DFT-r2SCAN gives a Sr atom occupying an Al lattice site (Sr(Al)) in yttrium aluminum garnet (Y₃Al₅O₁₂) (substitutional site 16a, coordination number 6 with O ligands, mean bond length at the site 1.92 Å) a unpaired electrons (charge +1) of 0.0, a unpaired electrons (charge 0) of 1 and a unpaired electrons (charge -1) of 0.0.

optB86b-vdW on r²SCAN geometries gives Sb migration by the interstitial mechanism in Ti2AlN (P63/mmc) (remark: not checked against measurements) a migration barrier (within the (001) plane) of 1.38 eV, a upper bound on the migration barrier (in all three dimensions) of 9.06 eV, a solution energy at the highest saddle (against bulk Sb) of 3.51 eV, an energy of the true interstitial above the lowest form, where it takes a host atom's site of 1.32 eV and a migration barrier as a true interstitial, never resting on a host atom's site of 11.03 eV.

r²SCAN-D4//ωB97X-D3(BJ) gives the formation of Ti(GeH₂Br)Br₃ from TiBr₄ and GeH₂ via gas-phase insertion (remark: the same calculation in ωB97M-V missed its lab check on transition metals' reaction enthalpies; the bond is only partly broken in the product) a reaction enthalpy at 298 K of -112.4 kJ/mol.

harmonic transition-state theory on r²SCAN+rVV10//rev-vdW-DF2 gives the reaction Ti(CH3CH(CH3)O)2* → Ti(CH3CH(CH3)O)(CH3C(CH3)O)* + H* on Si/Ti-terminated C54-TiSi2(131) (axes a < b < c) (remark: the same calculation in rev-vdW-DF2 missed its lab check on barriers; the barrier may be too low, as DFT didn't follow the whole path) a log10 of the forward rate constant in s⁻¹ (200 °C) of 3.7, a log10 of the forward rate constant in s⁻¹ (300 °C) of 5.2, a log10 of the forward rate constant in s⁻¹ (400 °C) of 6.3 and a log10 of the backward rate constant in s⁻¹ (300 °C, per site at unit coverages) of 8.3.

PBEsol ΔSCF on r²SCAN+rVV10 geometries gives a C atom (in C12H29N3Ta; bonded to N and 3 C) of the adsorbed product of the step O-H* + Ta(NtBu)(NEt2)3 → O-Ta(NtBu)(NEt2)2* + HNEt2 on hydroxylated hexagonal La₂O₃(0001) surface at a coverage of 10.0 OH nm⁻² (coverage 0.83 × 10¹⁴ cm⁻²) (remark: its lab check passed, but had no case like this; one of several forms of this termination; the surface is metastable, as it has a lower form; the product may have lower forms; a little less sure, as it converged slowly) a core-level C 1s binding energy (from the vacuum level of the adsorbate-free surface, calibrated to one measured line) of 289.49 eV.

r²SCAN+rVV10 predicts that interstitial Pt (Ptᵢ) in rhombohedral indium(II) selenide (remark: a lower state may be missing; the spin is unsure) has a unpaired electrons (charge +1) of 1, a unpaired electrons (charge 0) of 0.0 and a local moment on the Pt atom (charge +1, in its PAW sphere) of 0.14 μB.

r²SCAN+rVV10 gives the band of the bend of OH bonded to Ga (one mode per cell) at the reacting site after the step O-H* + O-AlCl2* → (O)2AlCl* + HCl (earlier: AlCl3 monomer binds at O-H and loses Cl as HCl) on a-InGaZnO₄ (6.9 OH/nm²) (A_cell = 1.2 nm²) (remark: one small patch, and a learned potential made the glass; other bonds also changed, which the equation doesn't show; the product may have lower forms) a share of the named motion in the band of 72 %.

RPBE on r²SCAN geometries gives Ru diffusion via vacancies in cubic ScAl (Pm3̄m) (initial configuration Ru on Sc site plus V(Sc), ground-state pair has Ru shifted to the Al site) (remark: the same calculation in r2SCAN missed its lab check; the whole cell distorts, so it may depend on the cell's size; may not be converged with the cell's size; an upper bound) an activation energy of diffusion at a fixed vacancy concentration of 1.10 eV.

DFT-HSE06 gives a Ca atom occupying a Zr lattice site paired with a Ti atom occupying a Zr lattice site (Ca(Zr)–Ti(Zr)) in m-zirconium oxide (charge -1, spin 1/2, about C1 symmetry, nucleus: Zr with 7 O at 2.05 to 2.22 Å, 2.2 Å from the atom with the most spin) (remark: this charge is never the stable one; the isotropic part is numerically unsure by about 3 MHz; the isotropic part lacks core polarization) an isotropic ⁹¹Zr hyperfine coupling a of 6.89 MHz.

r²SCAN on r²SCAN+rVV10 geometries gives a surface O atom (bonded to 3 Hf, and to Sn of the adsorbate; 0.4 Å below the adsorbate-free surface's top heavy atom) beside intact adsorbed Sn(NMe2)4 on clean monoclinic HfO₂(1̄11) slab (coverage 0.76 × 10¹⁴ cm⁻²) a Bader charge of O (ground state) of -1.37 e and a Bader charge of O (with the core hole, counting its charge) of -0.84 e.

PBE0-D3(BJ)//ωB97X-D3(BJ) gives the gas-phase dissociative electron attachment e⁻ + YH(NEtMe)2 → YH(NEtMe)⁻ + NEtMe (remark: not checked against measurements) a thermochemical threshold energy at 0 K of 2.90 eV.

optB88-vdW//rev-vdW-DF2 predicts that the surface reaction Ti(CH₃)Cl₃_ads → Ti(CH₃)Cl₂_ads + Cl_ads on TiN(100), N/Ti termination (remark: the same calculation in rev-vdW-DF2 missed its lab check) has an activation barrier from the adsorbed reactant of 1.06 eV and an energy of the transition state relative to the gas-phase reactant of -2.53 eV.

DD-PBE0 on HSE06 geometries gives Y on Al's site next to Zr on Al's site in alpha-Al2O3 (R-3c) (charge 0, spin 1/2, about C3 symmetry, nucleus: Zr with 6 O at 2.05 to 2.16 Å, part of the defect and with the most spin) (remark: hardly checked against measurements for such a metal; the orbital term is left out, and may be large; the isotropic part lacks core polarization) an axial ⁹¹Zr hyperfine coupling b (A∥ = a + 2b) of -16.3 MHz.

HSE06 on r²SCAN+rVV10 geometries predicts that polar orthorhombic HfO₂ (space group Pca2_1) with 6.25% of the cations replaced by Ca and 12.5% by Ta (fully relaxed, single Hf₂₆Ta₄Ca₂O₆₄ SQS) (remark: not checked against measurements) has a calculated band gap (counting any defect levels) of 5.02 eV.

rev-vdW-DF2 gives the reaction Al(CH3CH(CH2)CH3)2(Cp)* → Al(CH3CH(CH2)CH3)2* + (Cp)* on Al/Cu-terminated θ-CuAl2(101) (remark: this method missed its lab check; only an estimate, as no saddle converged) an activation barrier from the adsorbed reactant of 0.43 eV and an energy of the transition state relative to the gas-phase reactant of -1.00 eV.

r²SCAN ΔSCF on HSE06 geometries gives a Ga atom (bonded to 2 O at 1.85 to 1.88 Å and 2 As at 2.43 to 2.44 Å; 1.9 Å from the defect's centre; 1.0 Å into the In0.5Ga0.5As from the interface) at an O vacancy (charge 0; at the interface) in a stack of Al₂O₃/In₀.₅Ga₀.₅As(001) with the substrate ending in a cation plane (remark: atoms' shifts narrowly missed their lab check; one small model of the interface; the alloy is an ordered stand-in; includes a wider rearrangement of the stack; its carriers may lie in a trap of the stack's own; atoms move off their sites) a core-level Ga 2p binding-energy shift (relative to the mean line inside the In0.5Ga0.5As without the defect) of -0.60 eV.

r²SCAN+rVV10 predicts that the band of the antisymmetric Si-O stretch of O bonded to two Si (one mode per cell) at the reacting site before the step O-SiMe3* + [AlMe2(OiPr)]2 → O-Al2Me3(OiPr)2* + SiMe4 (earlier: SiMe3(NMe2) binds at O-H and loses NMe2 as HNMe2) on Q³ α-cristobalite SiO₂(101) surface (4.9 SiOH nm⁻²) (A_cell = 1.6 nm²) (remark: such values missed their lab check in r2SCAN+rVV10) has a harmonic wavenumber of 1085 cm-1 and a harmonic wavenumber with D in place of H of 1085 cm-1.

ωB97M-V//ωB97X-D3(BJ) predicts that the gas-phase dissociation P(OH)(OiPr)2⁺ → P(OiPr)2⁺ + OH (remark: not checked against measurements) has a dissociation energy at 0 K of 2.44 eV.

transition-state theory with Eckart tunneling on PW6B95-D3(BJ)//ωB97X-D3(BJ) predicts that the gas-phase oxidative addition Ni(PF3)3 + CH3CH2I → Ni(C2H5)I(PF3)3 (remark: the same calculation in ωB97M-V missed its lab check on rates; may be far slower at low pressure; backside and radical paths weren't searched) has a log10 of the rate constant in cm³ molecule⁻¹ s⁻¹ (100 °C, high-pressure limit) of -23.2, a log10 of the rate constant in cm³ molecule⁻¹ s⁻¹ (200 °C, high-pressure limit) of -21.6, a log10 of the rate constant in cm³ molecule⁻¹ s⁻¹ (300 °C, high-pressure limit) of -20.6 and a log10 of the rate constant in cm³ molecule⁻¹ s⁻¹ (400 °C, high-pressure limit) of -19.8.

r²SCAN+rVV10 predicts that the band of the antisymmetric C-H stretch of CH2 bonded to C and Zn (mixed with the antisymmetric C-H stretch of CH3 bonded to C; one mode per cell) at the reacting site after the step ZnEt2 → ZnEt* + Et* on bare ruthenium (0001) substrate (A_cell = 1.0 nm²) (remark: such values missed their lab check in r2SCAN+rVV10; the product may have lower forms) has a harmonic wavenumber of 3068 cm-1, an anharmonic wavenumber (Morse estimate) of 2935 cm-1 and a harmonic wavenumber with D in place of H of 2270 cm-1.

rev-vdW-DF2 gives the reaction Rh(C2H4)2(acac)* → Rh(CH3C(O)CHC(CH2)O)(C2H4)2* + H* on Rh(211) precovered with 11.2 B per nm² (1.78 nm² cell, acac: acetylacetonate) (remark: this method missed its lab check on clean surfaces' barriers) an activation barrier from the adsorbed reactant of 0.67 eV and an energy of the transition state relative to the gas-phase reactant of -2.07 eV.

HSE06 on r²SCAN geometries gives an O atom (of a hydroxyl; neighbours Zn at 2.05 Å (which has 4 O), In at 2.20 Å (6 O), In at 2.50 Å (6 O); H at 0.970 Å; 0.97 Å from the defect) at interstitial H (charge +1; as a hydroxyl; nearest metals Zn at 2.4 Å, In at 2.5 Å, Zn at 2.7 Å, In at 2.7 Å and Ga at 3.0 Å) in amorphous In-Ga-Zn-O (In:Ga:Zn = 2:1:3) (remark: such values missed their lab check; a learned potential made the glass; includes a lasting rearrangement of the glass) a quadrupole coupling C_Q of ¹⁷O of -6.11 MHz and a field-gradient asymmetry η of 0.17.

DFT-r2SCAN gives O on N's site next to a vacancy of B in h-BN (P63/mmc) (at the measured lattice, charge 0, C2v symmetry, atom: the defect's O, with 2 B as neighbours) a bond angle B-O-B of 124 degrees.

HSE06 ΔSCF on r²SCAN+rVV10 geometries predicts that an O atom (bonded to H and C; donating an H bond to N) of intact adsorbed acetylacetone (enol) on bare GaN(10-10) (coverage 1.01 per nm²) (remark: not checked against measurements; at best metastable, as a reacted form is lower) has a core-level O 1s binding-energy shift (relative to O bonded to H and C in gaseous Hacac) of -2.18 eV.

r²SCAN on HSE06 geometries gives a Cr atom occupying a Zn lattice site (Cr(Zn)) in wurtzite zinc(II) oxide (charge +1, spin 3/2, about Cs symmetry, nucleus: O with 1 Cr at 1.88 Å and 3 Zn at 2.03 to 2.05 Å, 1.88 Å from the atom with the most spin) a quadrupole coupling eQVzz/h of ¹⁷O of -1.46 MHz and a net spin on the atom (in its Voronoi cell) of 0.041 electrons.

LAK with a full core hole on r²SCAN geometries gives an O atom (neighbours Ga at 1.84 Å (which has 5 O), Zn at 1.97 Å (4 O), In at 2.06 Å (5 O)) in amorphous In-Ga-Zn-O (In:Ga:Zn = 2:3:1) (no defects, quench #8, broadening = 1 eV, energy calibrated to expt. ZnO peak) (remark: such values missed their lab check; a learned potential made the glass) an onset of the O K-edge absorption (where the cross-section reaches 0.25 Mb) of 531.92 eV, a centroid of the O K-edge absorption (over 528 to 548 eV) of 538.62 eV, a peak energy of the O K-edge absorption (1st of 3 peaks) of 534.2 eV, a peak energy of the O K-edge absorption (2nd of 3 peaks) of 542.2 eV and a peak energy of the O K-edge absorption (3rd of 3 peaks) of 545.9 eV.

RPBE//r²SCAN+rVV10 predicts that the etch step (*Ge)(*GeH)Ge(OH)2 + H2O(g) + H2O(g) → (*Ge)Ge(OH)3 + *GeH2 + H2O(g) (H2O breaking the Ge-Ge chain bond, with a second H2O as the proton's relay; once the site has reacted with 1 H2O) on H/Ge(110) at a coverage of one H on every top-layer Ge atom (1.36 nm² slab model) (remark: not checked against measurements) has a co-adsorption energy of both molecules before reaction (negative if bound) of -0.38 eV, a reaction energy (from the separated reactants to the separated products) of 1.13 eV, a reaction energy (from the separated reactants to the separated products, at the best site found) of 1.11 eV, a reaction energy (from the separated reactants to the adsorbed products, before desorption) of 1.07 eV and a desorption energy of the gaseous product of 0.06 eV.

DFT-PBEsol gives wurtzite GaN co-doped with Mg (6.25% of cation sites) and W (2.08% of cation sites) (σ = 0, Ga₄₄Mg₃WN₄₈ SQS (one configuration), homogeneous P reversal, wurtzite → h-BN-like → inverted wurtzite) (remark: the same calculation in r2SCAN+rVV10 missed its lab check; real films switch at far lower fields) an intrinsic coercive field from the path's steepest slope (forward) of 34.6 MV/cm and an intrinsic coercive field from the path's steepest slope (backward) of 35.6 MV/cm.

PBEsol at r²SCAN's lattice gives a B atom occupying a Si lattice site paired with a Sb atom occupying a Si lattice site (B(Si)–Sb(Si)) in zinc-blende Si₀.₅Ge₀.₅ (an ordered alloy, charge 0, Cs symmetry, local vibrational mode: the highest of 3) a harmonic wavenumber (64-site cell, one k-point) of 565 cm-1.

DD-PBE0 on HSE06 geometries gives C on O's site next to Si on Hf's site in HfZrO4 (Pc) (polar orthorhombic phase, Hf and Zr in alternate (001) planes, charge -1, spin 1/2, on the O site with 2 Hf and 2 Zr at a mean 2.19 Å, about C1 symmetry, nucleus: Si with 3 O at 1.67 to 1.74 Å and 1 C at 1.87 Å, part of the defect, 1.87 Å from the atom with the most spin) (remark: this charge is never the stable one; the isotropic part lacks core polarization) an isotropic ²⁹Si hyperfine coupling a of 42.6 MHz and an axial ²⁹Si hyperfine coupling b (A∥ = a + 2b) of 1.02 MHz.

ωB97M-V/C-PCM//B3LYP-D4 gives hydrolysis of the Zr–O bond in the ZrO₂ cluster model Zr(OH)₃-OZr(OH)₃ by H2O in aqueous solution (1 M etchant, no further explicit water, hydrolysis) (remark: this method missed its lab check; the metal has fewer neighbors than in many solids, so may react far more easily than its film; the metal may hold too few waters; ωB97M-V's barriers on metals are below measured ones; forms with a further bridge, which can be much lower, were left out) a Gibbs energy barrier at 25 °C (largest rise from the reactants or any minimum reached first) of 72.7 kJ/mol and a log10 of the Eyring rate per bond in s⁻¹ (25 °C, in pure water) of 0.1.

DFT-r2SCAN gives Cu in place of Al at the Al₃Sc(111)/AlN(0001̄) (wurtzite, N-terminated) coincidence interface (solute on the most open Al site, one per 1.16 nm², 4:13 cell match, 13.9° rotation, AlN strain 3.2% and 3.2%) (remark: not checked against measurements; an idealized interface, with no sites tried inside the AlN) a segregation energy from a substitutional site in bulk Al3Sc (negative if bound) of 0.22 eV.